| Compound | Space group | Case | Functional | Electron work function [eV] |
|---|---|---|---|---|
| ScNi6Ge4 | R-3m | (11-23) surface | DFT-r2SCAN | 4.46 |